When Al$_{3}$AuNb$_{12}$ [Pmmm, orthorhombic] is calculated with r2SCAN, the formation energy is -0.21 eV per atom.
When ErNd$_{2}$K$_{3}$O$_{6}$ [C2/m, monoclinic] is calculated with r2SCAN, the formation energy is -2.91 eV per atom.
We ran r2SCAN on URb$_{2}$Te$_{3}$O$_{12}$ [R$\bar{3}$m, rhombohedral] and found that its formation energy is -1.76 eV per atom.
We ran r2SCAN+U on AgMnPdO4 [Imma] and found that its formation energy is -1.02 eV per atom.
When Ga$_{3}$ZnON$_{3}$ [P1, triclinic] is calculated with r2SCAN, the formation energy is -0.82 eV per atom.
We ran r2SCAN on Zn$_{2}$Cu$_{2}$MgSr [P$\bar{3}$m1, trigonal] and found that its formation energy is -0.17 eV per atom.
When Pb$_{2}$Au$_{2}$Rb [C2/m, monoclinic] is calculated with r2SCAN, the formation energy is -0.27 eV per atom.
When BaNi$_{3}$C$_{4}$O$_{12}$ [R32, rhombohedral] is calculated with r2SCAN+U, the formation energy is -1.70 eV per atom.
We ran r2SCAN on Ag$_{5}$CaF$_{8}$ [I$\bar{4}$, tetragonal] and found that its formation energy is -1.84 eV per atom.
We ran r2SCAN on SnMgBa$_{3}$ [P2$_{1}$/c, monoclinic] and found that its formation energy is -0.43 eV per atom.
When In2(HPO3)3 [P63/m] is calculated with r2SCAN, the formation energy is -1.79 eV per atom.
When Sr2PtGaN [P21/m] is calculated with r2SCAN, the formation energy is -0.82 eV per atom.
We ran r2SCAN on Sn$_{2}$Ba$_{6}$Ge [P$\bar{6}$2m, hexagonal] and found that its formation energy is -0.69 eV per atom.
We ran r2SCAN+rVV10 on C$_{13}$H$_{21}$Cl$_{2}$Ir [P$\bar{1}$, triclinic] and found that its formation energy is -0.17 eV per atom.
When Hf2ZrSe [Cmcm] is calculated with r2SCAN, the formation energy is -0.70 eV per atom.
When Zr$_{4}$BN$_{2}$ [Cmcm, orthorhombic] is calculated with r2SCAN, the formation energy is -1.34 eV per atom.